DFT results

bare In0.5Ga0.5As(110), etch step *GaCl + HCl(g) → *GaCl-Cl + H (on 1 As), where Cl is shared with In (HCl splitting its H-Cl bond; once the site has reacted with 1 HCl), 1.46 nm² cell by r²SCAN+rVV10 (remark: the alloy is an ordered stand-in) → length of the newly formed Ga–Cl bond in the product 2.51 angstrom